1. SrGaGeH (P3m1): revPBE+D3(BJ) volume per atom 18.6 Å³/atom
2. breithauptite (nickel antimonide) (P63/mmc), (10-10) slab, 13.6 Å thin film: GGA-PBEsol mean distance to the closest neighbouring atom 2.529 Å, film thickness (nucleus to nucleus) 12.19 Å, shortest interatomic distance d_min 2.484 Å
3. GeSiO4 (P21/c), Cr substituting for Ge, 1 in 8: r2SCAN+rVV10 total magnetic moment per cell 2 μ_B, largest single-site spin moment (m_max) 1.724 μ_B
4. Ag3 As4 Au1 O12 (C2): HSE06@PBE calculated E_gap 2.68 eV
5. AuInSn intermetallic (C2/m), (001) slab, 5.8 Å thin film: GGA-PBE surface energy σ 0.32 J/m^2
6. ordered Ge1.5Si1.5N4 (P31c): GGA-PBE arithmetic mean of the Voigt and Reuss shear moduli 110.1 GPa, Hill Young's modulus EH 277.1 GPa, elastic constant C11 335.4 GPa, elastic constant C12 124.9 GPa
7. B31 rhodium germanide, (001) slab, 6.5 Å thin film: GGA-PBE mean distance to the closest neighbouring atom 2.462 Å, film thickness (nucleus to nucleus) 5.449 Å, shortest interatomic distance d_min 2.459 Å
8. InGa2N3 (P63mc): r2SCANh calculated width of the largest electronic gap close to EF 1.647 eV, calculated HOMO-LUMO gap 1.647 eV